Calculated properties

formula & symmetry & case & functional & remark & result \\
\hline
(10-10) face of GaN whose topmost Ga atoms each carry one NH$_{2}$ and whose topmost N atoms each carry one H & - & band of the scissor of NH2 bonded to Ga (4 modes per cell) at the reacting site before the step N-H* + HfCl4 → N-HfCl3* + HCl, A$_{cell}$ = 1.0 nm² & r2SCAN+rVV10 & - & harmonic wavenumber (intensity-weighted mean) 1558 cm-1; harmonic wavenumber with D in place of H 1146 cm-1 \\
amorphous SiO$_{2}$ slab bearing 4.1 OH per square nanometer of surface & - & band of the O-H stretch of hydrogen-bonded OH bonded to Si (the higher in wavenumber of 2 such; one mode per cell) at the reacting site before the step O-H* + O-MoCl4* → (O)2MoCl3* + HCl (earlier: MoCl5 binds at O-H and loses Cl as HCl), A$_{cell}$ = 1.5 nm² & rev-vdW-DF2 & such values missed their lab check in r2SCAN+rVV10; one small patch, and a learned potential made the glass & harmonic wavenumber 3538 cm-1 \\
2×1-reconstructed (100) face of silicon with each row consisting of identically oriented NH$_{2}$–Si–Si–H dimers & - & band of the C-C stretch of CH3 bonded to C (mixed with the N-C stretch of CH2 bonded to C and N; the lower in wavenumber of 2 such; 2 modes per cell) at the reacting site after the step N-H* + Hf(NEtMe)4 → N-Hf(NEtMe)3* + HNEtMe, A$_{cell}$ = 1.2 nm² & GGA-PBEsol & the product may have lower forms & harmonic wavenumber (intensity-weighted mean) 870 cm-1 \\
(10-10) face of AlN whose topmost Al atoms each carry one NH$_{2}$ and whose topmost N atoms each carry one H & - & band of the rock of CH3 bonded to N (mixed with the rock of CH3 bonded to C; the higher in wavenumber of 2 such; 3 modes per cell) at the reacting site after the step N-H* + Hf(NEtMe)4 → N-Hf(NEtMe)3* + HNEtMe, A$_{cell}$ = 0.9 nm² & GGA-PBEsol & the product may have lower forms & harmonic wavenumber (intensity-weighted mean) 1197 cm-1 \\
β-Si$_{3}$N$_{4}$(0001) with surface densities of 6.0 nm⁻² for NH$_{2}$ and 6.0 nm⁻² for NH & - & band of the antisymmetric N-H stretch of weakly hydrogen-bonded NH2 bonded to Si (3 modes per cell) at the reacting site before the step N-H* + Ru(EtCp)(dmpd) → N-Ru(EtCp)* + Hdmpd (dmpd = 2,4-dimethylpentadienyl), A$_{cell}$ = 1.5 nm² & rev-vdW-DF2 & such values missed their lab check in r2SCAN+rVV10 & harmonic wavenumber (intensity-weighted mean) 3491 cm-1 \\
OH/4H-SiC(0001) (1 ML, Si on-top sites) & - & band of the symmetric C-H stretch of CH3 bonded to N (6 modes per cell) at the reacting site after the step O-H* + Hf(NMe2)4 → O-Hf(NMe2)3* + HNMe2, A$_{cell}$ = 1.0 nm² & rev-vdW-DF2 & an idealized termination; the product may have lower forms & harmonic wavenumber (intensity-weighted mean) 2855 cm-1 \\
clean, 2×1-reconstructed (001) face of germanium & - & band of the Ge-H stretch of GeH bonded to three Ge (one mode per cell) at the reacting site after the step SiH3CH3(g) → SiH2CH3* + H* (at the two atoms of one dimer (bare Ge and bare Ge)), A$_{cell}$ = 2.6 nm² & GGA-PBEsol & the product may have lower forms & harmonic wavenumber 1974 cm-1 \\
HfO$_{2}$ & Pca2$_{1}$, No. 29 & H interstitial next to Ta at the Hf position (H$_{i}$–Ta$_{Hf}$), charge -1, C1 symmetry, local vibrational mode: the highest of 3, mainly a stretch of Ta-H & PBEsol at r2SCAN's lattice & - & harmonic wavenumber 1634 cm-1 \\
bare Ru(0001) & - & band of the umbrella of CH3 bonded to N (mixed with the antisymmetric deformation of CH3 bonded to N; 2 modes per cell) at the reacting site before the step NMe2* → MeN=CH2* + H* (earlier: NMe2 is adsorbed alone), 1.0 nm² cell & rev-vdW-DF2 & such values missed their lab check in r2SCAN+rVV10 & harmonic wavenumber (intensity-weighted mean) 1406 cm-1 \\
pristine Mo(110) & - & loss peak (mostly the umbrella of CH3 bonded to O) in the infrared difference spectrum (after less before, reacting groups only, field normal to the surface, 20 cm-1 line width) of the step OMe* → H2C=O* + H* (earlier: OMe is adsorbed alone), A$_{cell}$ = 1.1 nm² & r2SCAN+rVV10 & such values missed their lab check in r2SCAN+rVV10; the product may have lower forms & harmonic wavenumber 1442 cm-1 \\
cubic ZnS & - & Na at the Zn position next to Al at the Zn position (NaZn–AlZn), charge 0, Cs symmetry, local vibrational mode: the highest of 5 found about its light atoms, mainly a stretch of S-Al & r²SCAN & the defect has a further local mode, which wasn't calculated & harmonic wavenumber 469 cm-1; harmonic wavenumber (64-site cell, one k-point) 470 cm-1; harmonic wavenumber (³⁴S in place of ³²S at an S 2.22 Å from the defect's Al) 464 cm-1 \\
TiN(111), with a full layer of F in the places of the next N & - & band of the symmetric Ti-F stretch of F bonded to three Ti (the higher in wavenumber of 2 such; one mode per cell), A$_{cell}$ = 0.9 nm² & r2SCAN+rVV10 & such values missed their lab check in r2SCAN+rVV10; an idealized termination & harmonic wavenumber 518 cm-1 \\
GaAs(110), with one OH on each top Ga and one H on each top As & - & band of the O-H stretch of weakly hydrogen-bonded OH bonded to Ga (one mode per cell) at the reacting site after the step O-H* + SiMe3(NMe2) → O-SiMe3* + HNMe2, 1.4 nm² cell & rev-vdW-DF2 & the product may have lower forms & harmonic wavenumber 3644 cm-1 \\
pristine Ir(111) & - & band of the Ir-C stretch of CH2 bonded to C and Ir (one mode per cell) at the reacting site after the step ZnEt2 → ZnEt* + Et*, A$_{cell}$ = 1.0 nm² & rev-vdW-DF2 & such values missed their lab check in r2SCAN+rVV10; the product may have lower forms & harmonic wavenumber 464 cm-1 \\
pristine Rh(111) & - & band of the bend of CH bonded to two C and Co (the 5th highest in wavenumber of 6 such; 2 modes per cell) at the reacting site after the step CoCp(CO)2 → Co(C5H5)(CO)* + CO*, A$_{cell}$ = 1.0 nm² & rev-vdW-DF2 & such values missed their lab check in r2SCAN+rVV10; the product may have lower forms & harmonic wavenumber (intensity-weighted mean) 899 cm-1 \\
2H-WSe$_{2}$ & - & Ta at the W position next to O at the Se position (TaW–OSe), 2H polytype, at the measured lattice, charge -1, Cs symmetry, local vibrational mode: the 2nd highest of 4 & RPBE & - & harmonic wavenumber 471 cm-1 \\
A-type La$_{2}$O$_{3}$ & - & La vacancy next to N at the O position (VLa–NO), charge +4, at a 4-fold site of O, C1 symmetry, local vibrational mode: the 6th highest of 6, mostly of atoms other than the defect's N & r²SCAN & its lab check passed, but had no case like this & harmonic wavenumber 712 cm-1; harmonic wavenumber (¹⁵N in place of ¹⁴N at the defect's N) 710 cm-1 \\
bare Al(111) & - & band of the antisymmetric C-H stretch of CH3 bonded to Si (the lower in wavenumber of 2 such; 4 modes per cell) at the reacting site after the step SiMe3(NMe2) → SiMe3* + NMe2*, 1.1 nm² cell & rev-vdW-DF2 & such values missed their lab check in r2SCAN+rVV10; the product may have lower forms & harmonic wavenumber (intensity-weighted mean) 2982 cm-1 \\